{"formula": "ordered Bi2Se0.5Te2.5", "sg": "C2/m", "case": "(010) facet, 8.7 Å thick", "xc": "hybrid DFT (HSE06)", "calculated band gap E_g [eV]": 0.56}
{"formula": "TaPdZn2", "sg": "P4/mmm", "case": "(110) surface, 10.1 Å film", "xc": "optB86b-vdW", "calculated band gap E_g [eV]": 0.00}
{"formula": "Fe2CuS3", "sg": "Pnma", "case": "(010) facet, 4.8 Å thick", "xc": "HISS", "remark": "doubtful", "calculated band gap E_g [eV]": 0.55}
{"formula": "MgCd3ZnTe5", "sg": "R3m", "xc": "DFT (r2SCAN)", "calculated band gap E_g [eV]": 1.35}
{"formula": "TiCu2", "sg": "Cmcm", "case": "(010) surface, 9.0 Å film", "xc": "DFT (PBEsol)", "calculated band gap E_g [eV]": 0.00}
{"formula": "ordered Mg0.2Hg0.8Se", "sg": "I-4m2", "case": "(100) facet, 6.5 Å thick", "xc": "hybrid DFT (HSE06)", "calculated band gap E_g [eV]": 1.43}
{"formula": "PdTl2ClBr3", "sg": "Amm2", "case": "(010) facet, 10.1 Å thick", "xc": "hybrid DFT (HSE06)", "calculated band gap E_g [eV]": 2.38}
{"formula": "ScHf3As2", "sg": "P-4m2", "xc": "DFT (r2SCAN)", "calculated band gap E_g [eV]": 0.00}
{"formula": "ZnAl2SiN4", "sg": "I-42m", "xc": "WC", "calculated band gap E_g [eV]": 3.21}
{"formula": "Co3Pt", "sg": "I4/mmm", "case": "(100) surface, 7.2 Å film", "xc": "DFT (PBEsol)", "calculated band gap E_g [eV]": 0.00}
{"formula": "ZrGaSe", "sg": "P4/nmm", "xc": "hybrid DFT (HSE06)", "calculated band gap E_g [eV]": 0.00}
{"formula": "BaNa2SiSe4", "sg": "I-42m", "case": "(100) facet, 7.4 Å thick", "xc": "AM05", "calculated band gap E_g [eV]": 2.59}
{"formula": "Cu3CoMo4Nb4Ti4", "sg": "P-43m", "xc": "hybrid DFT (HSE06)", "calculated band gap E_g [eV]": 0.00}
{"formula": "MgHg2SSe2", "sg": "Cmc21", "case": "(110) surface, 12.6 Å film", "xc": "DFT (r2SCAN)", "calculated band gap E_g [eV]": 1.54}
{"formula": "ordered Ga0.2Al0.8N", "sg": "I4/m", "xc": "hybrid DFT (HSE06)", "calculated band gap E_g [eV]": 4.86}
{"formula": "InAgSr3", "case": "(001)-oriented film, ~11 Å slab cut parallel to {110} of the tetragonal parent structure, with Sn occupying the outermost In sites", "xc": "DFT (PBEsol)", "calculated band gap E_g [eV]": 0.00}
{"formula": "Zr3SSe5", "sg": "Cm", "xc": "B3LYP", "calculated band gap E_g [eV]": 1.52}
{"formula": "Al4CuAgNi", "sg": "Pm", "xc": "hybrid DFT (HSE06)", "calculated band gap E_g [eV]": 0.00}
{"formula": "Lu2O3", "sg": "R-3c", "xc": "HISS", "calculated band gap E_g [eV]": 6.70, "measured": "Lu2O3 (Ia-3): band gap 5.5 eV"}
{"formula": "Cd2ZnSe3", "case": "(110) film, about 8 Å thick ({21-30} on the underlying hexagonal axes)", "xc": "hybrid DFT (HSE06)", "calculated band gap E_g [eV]": 2.66}
{"formula": "Zn5Sc6Si", "sg": "Cmmm", "case": "(010) facet, 21.0 Å thick", "xc": "hybrid DFT (HSE06)", "calculated band gap E_g [eV]": 0.00}
{"formula": "Al3ZnSc3Si2", "sg": "P-62m", "xc": "DFT (PBEsol)", "calculated band gap E_g [eV]": 0.00}
{"formula": "CrW", "sg": "P4/nmm", "case": "(001) facet, 6.0 Å thick", "xc": "hybrid DFT (HSE06)", "calculated band gap E_g [eV]": 0.00}
{"formula": "AgCuSc2Sr2Te6", "sg": "Amm2", "xc": "WC", "calculated band gap E_g [eV]": 0.32}
{"formula": "Cu7Ni3", "sg": "C2/m", "case": "(010) facet, 5.3 Å thick", "xc": "hybrid DFT (HSE06)", "calculated band gap E_g [eV]": 0.00}
{"formula": "Ni2HfGe2", "sg": "P4/nmm", "case": "(100) surface, 7.5 Å film", "xc": "DFT (r2SCAN)", "calculated band gap E_g [eV]": 0.00}
{"formula": "Sr2Ir", "case": "(110) film, about 8 Å thick, with Pt for the outermost Ir", "xc": "rev-vdW-DF2", "calculated band gap E_g [eV]": 0.00}
{"formula": "CdHg2Se3", "sg": "Cmc21", "xc": "DFT (r2SCAN)", "calculated band gap E_g [eV]": 0.00}
{"formula": "AlHf4C2Se", "sg": "P-6m2", "xc": "DFT (PBEsol)", "calculated band gap E_g [eV]": 0.00}
{"formula": "Al4Cu2Ni3Pt", "sg": "P3m1", "case": "(11-20) facet, 8.0 Å thick", "xc": "vdW-DF3-opt2", "calculated band gap E_g [eV]": 0.00}
{"formula": "NbMo4", "sg": "Fmmm", "case": "(010) surface, 4.5 Å film", "xc": "HISS", "calculated band gap E_g [eV]": 0.00}
{"formula": "CuRh4", "sg": "R-3m", "case": "(10-11) facet, 4.6 Å thick", "xc": "hybrid DFT (HSE06)", "calculated band gap E_g [eV]": 0.00}